First-principles data

optB88-vdW//rev-vdW-DF2 gives the reaction CH3C(O)O* → CH2C(O)O* + H* on Ir(111) precovered with 9.7 O per nm² (1.03 nm² cell) (remark: the same calculation in rev-vdW-DF2 missed its lab check on clean surfaces' barriers; the barrier may be too high, as the path starts above the reactants' lowest state; the layer rearranges into a higher form than its reference, and a lower one may exist; the search may have missed a lower arrangement of the layer) a transition-state energy relative to that on the clean surface, both referenced to the gas phase of 1.34 eV.